Simulation summary

Within DFT (r2SCAN), the (010) facet of Ca-Mg-Ga compound Ca3Mg2Ga (space group Cmmm) (d_slab = 16.1 Å) is found to have a surface energy of 0.65 J/m2. A neutral B vacancy in CoGaB2O6 (space group R-3) (40-atom cell) was studied in DFT (r2SCAN), where its net spin moment of the cell equals 7 μB and its largest spin moment on one atom equals 2.967 μB. Within DFT (r2SCAN), BaAl2Se2Te2 (space group Cccm) is found to have a volume of 33.0 Å³/atom. Within TM, MgPd7As2Te2 (space group I4/mmm) is found to have a density of states within about 0.4 eV of the Fermi level of 0.412 states/eV per atom. Within DFT (r2SCAN), a neutral Li interstitial in Rb3As2 (space group C2/c) (30-atom cell, As-rich) is found to have a formation energy of -0.20 eV. Hf2Cu2SnSiAsP (space group I212121) was studied in SevenNet-0 (machine-learned potential), where its transverse speed of sound in a polycrystal equals 1.999 km/s and its elastic Debye temperature equals 262.3 K. Within HSEsol, the (110) facet of Ta-V-W compound Ta3VW4 (space group P4/mmm) (d_slab = 11.2 Å) is found to have a calculated band gap of 0.00 eV. Within hybrid DFT (HSE06), a neutral missing N atom (site 1 of 4) in Ti4NbCN4 (space group R3m) (40-atom cell, chemical potentials of the pure elements) (remark: doubtful: it includes the strain energy of another functional's geometry) is found to have a formation energy of 2.56 eV. In substituting for Pt in WPt2 (space group Immm) (25% In) was studied in HSEsol, where its density of states within about 0.4 eV of the Fermi level equals 0.458 states/eV per atom. Within optB88-vdW, infinite-layer barium cuprate is found to have a density of states within about 0.4 eV of the Fermi level of 0.371 states/eV per atom. the Fe-Co-Pt-Ni compound Fe2Co3Pt3Ni4 (space group P-1) was studied in DFT (PBEsol), where its magnetic moment equals 1.17 μB/atom. Within DFT (LDA), a neutral missing Sr atom in a sheet of SrO4Cl2 (28-atom cell, chemical potentials of the pure elements) (remark: doubtful: it includes the strain energy of another functional's geometry) is found to have a formation energy of 8.65 eV.